First-principles data

orthorhombic CuRa2O3 (Immm) / r²SCAN+U / G-modulus 34 GPa / tensile modulus 90 GPa
Ho3N2 (P-3m1) / r²SCAN+D4 / G-modulus 60 GPa / tensile modulus 152 GPa
cubic TaTlO3 (Pm-3m) / PBEsol / G-modulus 110 GPa / tensile modulus 281 GPa
cubic PtFe3 (Pm-3n) / r2SCAN / G-modulus 90 GPa / tensile modulus 234 GPa
D023 HfAl3 (I4/mmm) / r2SCAN / G-modulus 91 GPa / tensile modulus 216 GPa
monoclinic CdAg2SiTe3S (Cm) / r²SCAN+rVV10 / G-modulus 14 GPa / tensile modulus 39 GPa
Gd3Ni2TaO9 (P21/c) / r²SCAN+U / G-modulus 79 GPa / tensile modulus 205 GPa
monoclinic In2Pb3S6 (C2/m) / r2SCAN / G-modulus 24 GPa / tensile modulus 62 GPa
Bi3O3S (R-3) / r2SCAN / G-modulus 25 GPa / tensile modulus 59 GPa
tetragonal NiSmBC (P4/nmm) / r2SCAN / G-modulus 87 GPa / tensile modulus 222 GPa
rhombohedral Y2AsBr2 (R-3m) / LDA / G-modulus 19 GPa / tensile modulus 48 GPa
β-HBO2 / r2SCAN / G-modulus 23 GPa / tensile modulus 54 GPa